Simulation summary

Formula, Space group, Case, Theory, Result
LaMn₄Al₈, "I4/mmm, no. 139", -, r2SCAN, vibrational free energy at 50 K 42 meV/atom; vibrational free energy at 100 K 41 meV/atom; vibrational free energy at 200 K 29 meV/atom; vibrational free energy at 298 K 7 meV/atom; vibrational free energy at 600 K -101 meV/atom; vibrational free energy at 1000 K -303 meV/atom
PdCrF₆, "P1̄, no. 2", temp. 300 K, r2SCAN+U, force from third-order IFCs as % of that from second-order IFCs at classical thermal displacements 19; Γ_4ph as a percentage of Γ_total for heat-carrying phonons 7; percent of lattice heat conduction due to interband phonon tunneling 4